Calculated properties

We ran HSE06 hybrid DFT on tetragonal TiSnO4 (I-4m2) and found that its computed smallest direct gap is 4.362 eV.
When tetragonal ordered Zr0.5Ti0.5PtSi (P-4m2) (-4.5% equibiaxial strain in (001)) is calculated with PBEsol+DMFT, the largest lasting moment of a d shell in the paramagnet is 0.000 μB and the largest instantaneous moment of a d shell is 1.567 μB.
When Ca3At2I4 (P-1) is calculated with HSE06+D3, the mean distance from I to its 3 nearest neighbours is 3.146 Å.
We ran optPBE-vdW on hexagonal Mg3CuNi2In3 (P-62m) and found that its density of states within about 0.2 eV of the Fermi level is 0.348 states/eV per atom.